Computed values

| crystal | space group | system | method | remark | result |
|---|---|---|---|---|---|
| a-InGaZnO (In:Ga:Zn = 5:1:3) | - | O atom (bonded to 3 In and 1 Zn; 3.10 Å from the defect) at an O vacancy holding one H (charge +1; as H on metal; the missing O was bonded to 3 In and 1 Zn; nearest metals Zn at 1.9 Å, In at 2.1 Å, In at 2.2 Å, In at 2.8 Å and Zn at 3.0 Å) | HSE06 on r²SCAN geometries | such values missed their lab check; a learned potential made the glass | ¹⁷O QCC (C_Q) 2.53 MHz |
| a-InGaZnO (In:Ga:Zn = 3:1:1) | - | In atom (bonded to 5 O; 2.68 Å from the defect) at interstitial H (charge -1; as a hydroxyl; nearest metals In at 2.4 Å, In at 2.7 Å, In at 2.7 Å, In at 3.0 Å and Ga at 3.2 Å) | LAK on r²SCAN geometries | such values missed their lab check, which had only other elements; a learned potential made the glass; the structure isn't a minimum in HSE06; it may ionize in a larger cell; metals trap two of the electrons, and in HSE06 such forms are almost never as stable as charge +1 | ¹¹⁵In nuclear quadrupole coupling constant (C_Q) 255 MHz |
| MnCl2(10-14) | - | reaction Mn(CH3CN)2* + 2 Cl* → Mn vacancy + MnCl2(CH3CN)2(g) at a top Mn atom (originally bonded to 5 Cl), 1.58 nm² cell | rev-vdW-DF2//r²SCAN+rVV10 | not checked against measurements; a state may be metastable | ΔE_des of the etch product 2.16 eV |
| zinc-blende gallium(III) arsenide | F-43m, no. 216 | carbon–vacancy defect pair (CAs–VAs), charge +2, Cs symmetry, local vibrational mode: the 3rd highest of 3, mainly a stretch of Ga-C | PBEsol at r²SCAN's lattice | - | harmonic wavenumber for a supercell of 64 lattice sites with single-k-point sampling 490 cm^-1 |
| gaseous SiFI | - | name: fluoroiodosilylene | G0W0@ωB97X-D3(BJ)//ωB97X-D3(BJ) | - | ionisation energy of occupied level 1, counted from the highest, degenerate levels grouped 9.7 eV; ionisation energy of occupied level 2, counted from the highest, degenerate levels grouped 10.3 eV; ionisation energy of occupied level 3, counted from the highest, degenerate levels grouped 10.4 eV; ionisation energy of occupied level 4, counted from the highest, degenerate levels grouped 13.9 eV; ionisation energy of occupied level 5, counted from the highest, degenerate levels grouped 16.3 eV; ionisation energy of occupied level 6, counted from the highest, degenerate levels grouped 18.7 eV |
| Cu self-diffusion along the coincidence interface of Cu(111) with Ta-terminated trigonal Ta2N(0001) | - | matched at 13:9 surface cells, rotated by 13.9°, Ta2N strained by -1.2% and -1.2% | RPBE | the same calculation in r2SCAN missed its lab check; an idealized interface | Evf of Cu 0.21 eV; energy of formation of a Cu self-interstitial 1.86 eV |
| a shorted capacitor of polar (Pca21) Hf0.5Zr0.5O2 (001) between Mo(110) electrodes | - | 8 cation planes thick, ordered alloy, bcc Mo strained to fit the film, abrupt single-domain model, polarization counted from cubic fluorite, with Hf in place of all the outermost cations at its top interface | r²SCAN+rVV10 | not checked against measurements | Δ[(φn,top + φn,bottom)/2] between polarization states (up − down) -0.06 eV; energy asymmetry between the polar states, E(Pup) − E(P_down) -0.02 J/m2; first-order estimate of the voltage applied to the top electrode for equal stability of both polarities 0.01 V |
| CO-precovered Ir(211) (9.1 CO per nm²) with adsorbed OH | - | surface cell area 1.09 nm² | r²SCAN+rVV10//rev-vdW-DF2 | the same calculation in rev-vdW-DF2 missed its lab check on clean surfaces | formation energy relative to H2O(g) and H2(g) 0.29 eV; coverage-induced change in adsorption energy from the clean surface (positive if weaker) 1.12 eV |
| zinc-blende indium(III) phosphide | F-43m, no. 216 | sulfur–hydrogen defect pair (S_P–H_i), charge 0, atom: P with 4 In at 2.53 to 2.57 Å, 3.1 Å from the defect | DFT (r2SCAN) | - | net Bader charge on P in the ground state -0.81 e; defect-induced change in the Bader charge on phosphorus 0.01 e |
| subsurface F interstitial in RuAl(110) (Al/Ru termination) | - | F coverage 5.3 atoms/nm² (4 per cell), most weakly bound atom at its most stable subsurface site within 2.15 Å of the surface, the rest staying adsorbed | rev-vdW-DF2 | - | height of F relative to the top atomic plane of the clean surface -1.48 Å; F–Al NN distance 1.86 Å; F–Ru NN distance 2.13 Å; minimum separation between this F and the remaining F adatoms 5.20 Å; Bader net atomic charge Q(F) -0.94 e |
| Ru (ruthenium metal) | P63/mmc, no. 194 | interstitial N paired with Ta substituting for Ru, 3.63 Å pair in a 96-site cell, 2 host atoms common to both first shells, N–Ru coordination number 6 | DFT (r2SCAN) | - | closest N-Ru contact 1.99 Å |
| diffusion of the Ti self-interstitial along the (011) twin boundary in C54 TiSi2 | - | a shortest, c longest | DFT (r2SCAN) | not checked against measurements; a path might leave an antisite behind | migration barrier in the easiest direction minus the bulk's, plus the segregation energy -1.31 eV |
| CH3N(CH3)CH2CH2N* → CH3N(CH2)CH2CH2N* + H* on the Al-terminated Ni2Al3(10-11) surface | - | - | rev-vdW-DF2 | this method missed its lab check | transition-state energy relative to the adsorbed reactant 1.38 eV |
| ScAl | Pm-3m, no. 221 | solute Zr atoms, element-rich limits at μi = μi(pure element) or where a vacancy formation energy reaches zero, other compounds neglected | RPBE on r²SCAN geometries | the same calculation in r2SCAN missed its lab check; this route is in doubt | Q (V_Sc mechanism, equilibrium, Sc-rich, from the most stable site) 2.88 eV; Al-rich equilibrium activation enthalpy of diffusion via V_Sc, with its most stable site as the zero of energy 1.48 eV |
| gaseous NiCl2(thf) | - | name: dichloro(tetrahydrofuran)nickel | binary-encounter-Bethe (BEB) theory on G0W0 levels//ωB97X-D3(BJ) | not checked against measurements | Maxwellian EII rate coefficient at kT_e = 2 eV 3.9e-16 m³/s; Maxwellian EII rate coefficient at kT_e = 3 eV 3.6e-15 m³/s; Maxwellian EII rate coefficient at kT_e = 5 eV 2.5e-14 m³/s; Maxwellian EII rate coefficient at kT_e = 10 eV 1.4e-13 m³/s |
| tetragonal rutile stannic oxide | - | tin-site copper (CuSn), defect conc. 1E20/cm3, q = -1, 2 unpaired e⁻, directional avg., excl. free-carrier scattering | PBEsol (partly with r²SCAN force constants) + T-matrix and Boltzmann transport | the same calculation in r2SCAN missed its lab check on dopants that give free carriers; the defect's scattering is probably a little low; leaves out scattering by the defect's spin or reorientation | reduction in lattice thermal conductivity at 300 K 15 %; additional thermal resistivity at 300 K 4.7 m K/kW |
| vitreous In2O3 | - | reaction In-O + NH3 → In-NH2 + H-O of one molecule with one In-O bond, one reaction site selected for a low transition state, bond length 2.21 Å, 5 O on the attacked In, 4 In on the leaving O, angles to that bond at O of 86°, 94° and 146° | r²SCAN+rVV10 | barely checked against measurements; a learned potential made the glass; other bonds change too; probably about 0.2 eV too low, to judge by coupled cluster on molecules; the search is unsure in glasses with a metal | energy barrier relative to the most stable pre-reaction complex at the bond 0.31 eV |
| w-aluminum nitride | - | aluminum-site sodium (NaAl), charge +1, spin 3/2, about C3v symmetry, nucleus: Al with 4 N at 1.86 to 1.90 Å, 3.22 Å from the atom with the most spin, mean of 3 alike | DD-PBE0 on HSE06 geometries | the isotropic part lacks core polarization | isotropic component of the aluminum-27 hyperfine interaction -3.71 MHz; ²⁷Al dipolar hyperfine coupling b (A∥ = a_iso + 2b) 0.22 MHz |
| RuSi (ruthenium monosilicide) | Pm-3m, no. 221 | strained along the (100) plane normal, no lateral cell relaxation | DFT (PBEsol) | - | true tensile stress at 1.2% strain 6.07 GPa; true tensile stress at 3% strain 14.3 GPa; true tensile stress at 6% strain 25.7 GPa; true tensile stress at 9% strain 33.8 GPa |
| adsorbate-free NbN(100) | - | 0.78 nm² surface cell | rev-vdW-DF2//r²SCAN+rVV10 | - | Φ 3.56 eV |
| gaseous SbMe2(NEt2) | - | name: (diethylamido)dimethylantimony | binary-encounter-Bethe (BEB) theory on Hartree-Fock orbitals with an ωB97M-V threshold | not checked against measurements | total electron-impact ionization cross section at 50 eV 22.6 Å²; total electron-impact ionization cross section at 70 eV 23.6 Å²; total electron-impact ionization cross section at 100 eV 22.8 Å²; total electron-impact ionization cross section at 200 eV 17.7 Å²; total electron-impact ionization cross section at 500 eV 10.2 Å²; total electron-impact ionization cross section at 1000 eV 6.16 Å² |
| Si(100)-(2×1), with one NH2 and one H on each dimer, and every NH2 on the same side of the row | - | reaction N-H* + SiH2Cl2 → N-SiH2Cl* + HCl (first ligand exchange), 1.18 nm² cell | rev-vdW-DF2//r²SCAN+rVV10 | r2SCAN+rVV10 missed its lab check on barriers; a barrierless path may exist; a lower path may exist; the saddle covers only part of the step | Ea (relative to the adsorbed state) 0.19 eV |
| aqueous Si-Ge scission with NH2O⁻ as the etching species (SiH3-GeH3 cluster for SiGe) | - | 3 added explicit waters, c(etchant) = 1 mol/L, along the associative path | ωB97M-V/SMD//B3LYP-D4 | this method missed its lab check; no saddle was found, so a constrained structure stands in for it | electronic energy ΔE of the second TS (rupture of the Si–Ge bond) measured from the separated reactants -38.0 kJ mol⁻¹ |
| interfacial Zr in the Mo(110)/Ti-TiN(111) coincidence interface (Ti-terminated TiN) | - | one solute atom per 0.98 nm², with TiN strained 0.2% and -2.7% to fit a 14:13 surface-cell match at 0.8° rotation | DFT (r2SCAN) | not checked against measurements; an idealized interface, with no sites tried inside the TiN | free-surface segregation energy of a solute from a substitutional site in bulk Mo to the TiN fracture surface (negative if bound) 0.65 eV |
| a-InGaZnO (In:Ga:Zn = 2:3:1) | - | O atom (bonded to 1 In, 1 Ga and 2 Zn; 2.94 Å from the defect) at an O vacancy holding one H (charge -1; as H on metal; the missing O was bonded to 1 In, 2 Ga and 1 Zn; nearest metals In at 1.6 Å, Ga at 2.0 Å, Ga at 2.1 Å, Zn at 2.7 Å and Ga at 3.5 Å) | DFT (r2SCAN) | such values missed their lab check; a learned potential made the glass; it may ionize in a larger cell; metals trap two of the electrons, and in HSE06 such forms are almost never as stable as charge +1 | ¹⁷O QCC (C_Q) -1.00 MHz; asymmetry parameter of the nuclear quadrupole interaction 0.78 |
| a-InGaZnO4 with OH coverage of 6.9 nm⁻² | - | surface O atom (bonded to Ga and In; 2.8 Å below the adsorbate-free surface's top heavy atom) beside the adsorbed product of the step O-H* + O-AlMe(OiPr)* → (O)2Al(OiPr)* + CH4 (earlier: AlMe2(OiPr) monomer binds at O-H and loses Me as CH4), surface concentration Γ = 0.86 nm⁻² | PBEsol ΔSCF on r²SCAN+rVV10 geometries | its lab check passed, but had no case like this; one small patch, and a learned potential made the glass; the surface is metastable, as it has a lower form; the product may have lower forms | BE(O 1s) relative to E_vac of the surface prior to adsorption (single-line experimental calibration) 534.35 eV; binding energy offset of the oxygen 1s photoemission peak from the substrate's own peak -0.30 eV |
| regular aluminum–tin bond near the interface of amorphous Al2O3 on SnO(001) | - | 0.7 Å into the SnO from interface 1, total charge 0, reaction: Al-Sn + HF → Al-F + H-Sn | HISS + transition-state theory with a kT/h prefactor | one path at one site in one model; may include a change elsewhere in the stack; more than one step, with one saddle converged; not checked against measurements | log10(kf/s⁻¹) with zero-point energy correction at 125 °C -8.5; log10(kf/s⁻¹) with zero-point energy correction at 400 °C 0.5 |
| BAs (F-43m) with Zn on 3.12% of the B sites (1.1×10²¹ cm⁻³) | - | periodic array of neutral dopants, at the undoped r2SCAN lattice, no spin-orbit coupling | HSE06 on r²SCAN geometries | not checked against measurements | doping shift ΔEv of the lowest-energy component of the split VB edge -1.057 eV; spectral weight (SW) of the lowest of the levels split from the top of the valence band 12 %; energy of the second-lowest VBM-derived level in the doped crystal relative to the undoped VBM 0.270 eV; spectral weight carried by the second-lowest component of the split valence band maximum 85 % |
| c-boron nitride | - | boron interstitial (B_i), total magnetic moment 0 μB for q = +3 and 1 μB for q = +2 | hybrid DFT (HSE06) | one charge is never the lowest (negative U); one vibration describes it poorly; such barriers missed their lab check, and real ones can be far lower | height of the crossing point above the initial-state minimum in the configuration coordinate diagram, hole capture at q = +2 0.42 eV |
| amorphous HfO2 film on amorphous In3GaZn2O8 | - | O atom (bonded to 1 H at 0.97 Å and 2 Hf at 2.18 to 2.25 Å; bonded to the added H; 1.2 Å into the amorphous HfO2 from the interface) at an O vacancy with added H (charge +3; 0.3 Å into the amorphous HfO2 from the interface) in a stack | PBEsol ΔSCF on HSE06 geometries | atoms' shifts narrowly missed their lab check; one small model of the interface; includes a wider rearrangement of the stack; atoms move off their sites; the passivant doesn't stay bonded at the defect | O 1s core-level shift with respect to the mean binding energy in the interior of a-HfO2 without the defect 1.59 eV; O 1s initial-state shift with respect to the average binding energy in the interior of the amorphous HfO2 without the defect 1.04 eV; final-state contribution to the O 1s core-level shift relative to the mean line inside defect-free amorphous HfO2 0.55 eV |
| a-InGaZnO (In:Ga:Zn = 2:1:2) | - | O atom (bonded to 2 In, 1 Ga and 1 Zn; 2.68 Å from the defect) at interstitial H (charge -1; as a hydroxyl; nearest metals Zn at 2.4 Å, In at 2.5 Å, Zn at 2.7 Å, In at 2.9 Å and In at 3.0 Å) | HSE06 on r²SCAN geometries | such values missed their lab check; a learned potential made the glass; it may ionize in a larger cell; metals trap two of the electrons, and in HSE06 such forms are almost never as stable as charge +1 | ¹⁷O QCC (C_Q) 1.72 MHz |
| amorphous Ga-Zn oxide (Ga:Zn = 1:2) | - | Ga atom (neighbours O at 1.82, 1.85 and 1.89 Å; H at 1.55 Å; nearest metal Zn at 2.97 Å; 1.55 Å from the defect) at an O vacancy holding two H (charge 0; as two H on metals; the missing O was bonded to 2 Ga and 1 Zn; nearest metals Zn at 1.7 Å, Ga at 2.3 Å, Ga at 2.3 Å, Zn at 3.4 Å and Ga at 3.4 Å) | LAK on r²SCAN geometries | such values missed their lab check; a learned potential made the glass | ⁷¹Ga quadrupolar coupling constant C_Q -18.1 MHz; asymmetry parameter of the nuclear quadrupole interaction 0.67 |